Simulation summary

PBEsol gives Cu2PbSnSeTe3 [Ama2] (on the lattice of Cu2CdSnSeTe3) a directionally averaged hole effective mass (harmonic mean) of 0.363 m_e.

r2SCAN gives tetragonal CrLi3O8 [I-42m, #121] (remark: doubtful) a directionally averaged hole effective mass (harmonic mean) of 2.765 m_e.

HSE06 predicts that tetragonal AlCuMg2S4 [I-42m, #121] (using the Mg2CuAlSe4 cell parameters) (remark: doubtful) has a directionally averaged hole effective mass (harmonic mean) of 3.503 m_e.

rVV10 predicts that C6H16O4P2 [P-1] (at 2 GPa) (remark: doubtful) has a directionally averaged hole effective mass (harmonic mean) of 1.476 m_e.

rev-vdW-DF2 gives monoclinic Au2CaGeS2Se2 [C2, #5] (under biaxial strain of +2.4% in the (100) plane, other dimensions fixed) a directionally averaged hole effective mass (harmonic mean) of 0.676 m_e, a strain energy of 5.421 meV atom⁻¹ and a mean in-plane normal stress in the tension-positive convention of 1.514 GPa.

HSE06 gives In2Si2O7 [C2/m] (-1.5% biaxial strain in the (010) plane) (remark: doubtful) a directionally averaged hole effective mass (harmonic mean) of 2.236 m_e.

LDA predicts that monoclinic Ag2CO3 (-1% uniaxial deformation along [001]) (remark: doubtful) has a directionally averaged hole effective mass (harmonic mean) of 1.259 m_e.

LDA gives triclinic Cl7FeS [P1, #1] a directionally averaged hole effective mass (harmonic mean) of 2.879 m_e and a largest atomic spin magnetic moment of 3.601 Bohr magnetons.

r2SCAN+D3(BJ) gives triclinic C5H4N2O3Se2 [P-1, #2] a directionally averaged hole effective mass (harmonic mean) of 2.214 m_e.

r2SCAN gives trigonal MgSe7TeZn7 [P3m1, #156] a directionally averaged hole effective mass (harmonic mean) of 0.344 m_e.

PBEsol gives orthorhombic Al2NbO8V [Pmma, #51] a directionally averaged hole effective mass (harmonic mean) of 1.566 m_e.

SCAN predicts that zinc-blende CdSe [F-43m] (+1.6% biaxial strain in the (110) plane) has a directionally averaged hole effective mass (harmonic mean) of 0.216 m_e, a strain energy of 3.269 meV atom⁻¹ and a mean in-plane normal stress in the tension-positive convention of 1.253 GPa. When unstrained CdSe (P63mc) is measured, the hole mass is 0.6 m_e (density-of-states).